Computed values

Formula	Case	Functional	Remark	log10 r (r in s⁻¹ per free site), from the gas phase at 1 Torr and 100 °C	log10 r (r in s⁻¹ per free site), from the gas phase at 1 Torr and 200 °C	log10 r (r in s⁻¹ per free site), from the gas phase at 1 Torr and 300 °C	log10 r (r in s⁻¹ per free site), from the gas phase at 1 Torr and 400 °C
OH-terminated α-cristobalite SiO<sub>2</sub>(101), 4.9 single SiOH/nm²	reaction O-Mn(EtCp)* + H2 → O-MnH* + EtCpH (co-reactant's ligand exchange; following O-H* + Mn(EtCp)2 → O-Mn(EtCp)* + EtCpH; the grafted Mn is bonded to one O and one OH of the surface), 1.63 nm² supercell	transition-state theory on rev-vdW-DF2//r2SCAN+rVV10	r2SCAN+rVV10 missed its lab check on barriers; the products lie above the transition state	-9.6	-6.8	-4.9	-3.6